We ran DFT-r2SCAN on orthorhombic platinum silicide (PtSi2) [Pnnm, #58] and found that its bulk modulus is 161 GPa.
When LiNbO3-type zinc metatitanate [R3c, #161] is calculated with DFT-r2SCAN, the bulk modulus is 195 GPa.
We ran r²SCAN+rVV10 on rhombohedral gallium niobium sulfide (Ga2Nb3S6) [R32, #155] and found that its bulk modulus is 38 GPa.
When rhombohedral zinc cobalt fluoride (ZnCoF6) [R-3, #148] is calculated with r²SCAN+U, the bulk modulus is 44 GPa.